Computed values

crystal, symmetry, system, method, remark, result
interstitial H in amorphous In-Ga-Zn oxide (In:Ga:Zn = 1:1:4), -, mean over sites, HISS, a learned potential made the glass; not checked against measurements; in r2SCAN it would probably ionise first at some sites, "lowest single-hop barrier (charge -1, H moves among the metals) 0.77 eV"
one La atom dissolved in the fluorosilicate dielectric (SiOF) with 7% F, -, E_F − E_VBM = E_g/2, r²SCAN, not checked against measurements; the glass is a bond-switching model, most stable charge state 1 e
alpha-quartz SiO2, P3221, "interstitial Si, charge +4, C1 symmetry, atom: the defect's Si, with 4 O as neighbours", r²SCAN, further local modes may be missing, "on-site force constant (stiffest axis, with all other atoms held) 63.9 eV/Å²; on-site force constant (middle axis, with all other atoms held) 46.7 eV/Å²; on-site force constant (softest axis, with all other atoms held) 20.8 eV/Å²"
2×1-reconstructed clean Ge(001), -, "reaction BH3(g) → BH2* + H* (dissociative adsorption; BH2 goes to the Sn atom and H to the Ge atom) at the two atoms of one dimer (bare Ge and bare Sn), periodic surface cell, 2.56 nm²", RPBE//r2SCAN+rVV10, r2SCAN+rVV10 missed its lab check on barriers; the adsorbed state is at another site, activation barrier (from the adsorbed state) 0.46 eV
gas-phase reaction BF3(PMe3) → BF3 + PMe3, -, -, a collision-limit estimate on ωB97M(2)//PBE0-D3(BJ), not checked against measurements, log10 of an upper bound on the high-pressure rate constant in s⁻¹ (200 °C) 11.1; log10 of an upper bound on the high-pressure rate constant in s⁻¹ (300 °C) 12.3; log10 of an upper bound on the high-pressure rate constant in s⁻¹ (400 °C) 13.1
the gas-phase dissociative electron attachment e⁻ + SiMe2(OSiH3) → SiMe(OSiH3) + CH3⁻, -, -, ωB97M-V//ωB97X-D3(BJ), not checked against measurements, thermochemical threshold energy at 0 K 2.13 eV
a-HfF4, -, "ligand transfer F* + SiCl2(CH3)2 → Cl* + SiFCl(CH3)2, which hands Cl to a top Hf atom (originally bonded to 6 F), 1.39 nm^2 surface supercell", transition-state theory on rev-vdW-DF2//r2SCAN+rVV10, r2SCAN+rVV10 missed its lab check on barriers; one site of one small amorphous model, "log10 of the rate of crossing the barrier in s⁻¹ (from the gas at 1 Torr, per free site, 150 °C) -1.2; log10 of the rate of crossing the barrier in s⁻¹ (from the gas at 1 Torr, per free site, 250 °C) -1.1; log10 of the rate of crossing the barrier in s⁻¹ (from the gas at 1 Torr, per free site, 350 °C) -0.9; log10 of the rate constant of crossing the barrier in s⁻¹ (from the adsorbed state, 150 °C) 4.4; log10 of the rate constant of crossing the barrier in s⁻¹ (from the adsorbed state, 250 °C) 5.9; log10 of the rate constant of crossing the barrier in s⁻¹ (from the adsorbed state, 350 °C) 6.9"
clean (111) surface of iridium, -, "In atom (in C2H6In; bonded to 2 C, and to 3 Ir of the surface) of the adsorbed product of the step InMe3 → InMe2* + Me*, at a coverage of 0.98/nm²", RPBE ΔSCF on r2SCAN+rVV10 geometries, "its lab check passed, but had no case like this; its calibration, in a metal, may not carry over; the product may have lower forms", "core-level In 3d5/2 binding energy (from the Fermi level, calibrated to one measured line) 443.44 eV"
N_O defect in a-Ga-Zn-O (Ga/Zn = 1/5), -, "O site with d(O–Ga) = 1.87 Å and d(O–Zn) = 2.02, 2.03, 2.12 Å in the defect-free cell, ε_F at CBM, μ = ½E(N2) and ½E(O2)", HSE06, "a learned potential made the glass; not checked against measurements, and a related check on crystals missed; one site in one model", formation energy (charge +1) 6.09 eV; formation energy (charge -1) 3.70 eV
"dissociative attachment (e + IrF → Ir + F⁻, gas phase)", -, -, B2GP-PLYP-D3(BJ)//ωB97X-D3(BJ), "not checked against measurements; includes a large, rough spin-orbit shift", thermochemical threshold energy at 0 K 0.64 eV
amorphous Ga-Zn mixed oxide with a molar Ga-to-Zn ratio of 1:2, -, "O atom (bonded to 2 Ga and 2 Zn; 3.71 Å from the defect) at an O vacancy (charge +2; the missing O was bonded to 4 Zn; nearest metals Zn at 2.2 Å, Zn at 2.6 Å, Zn at 3.0 Å, Ga at 3.1 Å and Zn at 3.2 Å)", r²SCAN, "not checked against measurements; a learned potential made the glass; without the cell's charged background, about 0.2 eV higher per unit of positive charge; with the core hole its sign may differ", initial-state O 1s binding-energy shift (relative to its element's mean in the defect-free film) 0.45 eV; initial-state O 1s binding-energy shift (relative to the same atom without the defect) -0.05 eV
Br2 adsorbed on TiN(111) terminated by a NH monolayer that continues the N sublattice, -, "coverage 1.08 per nm², reacted: split into Br (on Ti) and Br (unbound), 1 Br-Br bond opened", rev-vdW-DF2, an idealized termination, shortest bond from adsorbate Br to surface Ti 2.36 Å
reaction ScI* → Sc* + I* on Al/Sc-terminated Al3Sc(111) precovered with 13.8 Al per nm², -, cell cross-section 1.16 nm^2, harmonic transition-state theory on RPBE//rev-vdW-DF2, the saddle has no imaginary mode on a rigid slab, "log10 of the forward rate constant in s⁻¹ (200 °C) -0.6; log10 of the forward rate constant in s⁻¹ (300 °C) 1.7; log10 of the forward rate constant in s⁻¹ (400 °C) 3.3; log10 of the backward rate constant in s⁻¹ (300 °C, per site at unit coverages) 12.4"
"detachment of acac from BH2 in BH2OC(CH3)(CHC(CH3)(O))* on Rh(211), with both fragments remaining adsorbed", -, acac: acetylacetonate, optB88-vdW//rev-vdW-DF2, not checked against measurements, reaction energy (each species adsorbed separately) 0.07 eV
"O_i near the SiO2/Si0.75Ge0.25(110) interface, Si0.75Ge0.25 strained to Si", -, "0.3 Å into the Si0.75Ge0.25 from interface 1, bonded to 2 Si at charge 0", HSE06, one site in one model, "net spin moment (charge state 0) 0.00 μB; length of the O atom's shortest bond, to Si (charge state 0) 1.614 Å; intrinsic atomic orbital (IAO) charge of the O atom (charge state 0) -0.89 e"
trigonal LN, -, titanium replacing lithium, HSE06, less sure for a partly filled d or f shell; the host's gap is unsure; this method missed its lab check, transition level above valence band (+3/+2) 3.75 eV; transition level below conduction band (+3/+2) 1.48 eV